Calculations on Cs2GeClBr3 [Immm] with r2SCAN yield a ΔHf of -1.6 eV/atom.